DFT results

DFT (PBEsol) run on chalcopyrite InGaP2 finished: ΔE (vs. P-4m2 phase) = -15.91 meV atom⁻¹
rev-vdW-DF2 run on BeZnTe2 (#26) (remark: doubtful: it includes the strain energy of another functional's geometry) finished: ΔE (vs. P-4m2 phase) = -0.12 meV atom⁻¹
MACE-MPA-0 (machine-learned potential) run on silver aluminum diselenide (#84) finished: ΔE (vs. P-4m2 phase) = 6.87 meV atom⁻¹
RPA@r2SCAN run on GaAlN2 (#156) finished: ΔE (vs. P-4m2 phase) = -12.04 meV atom⁻¹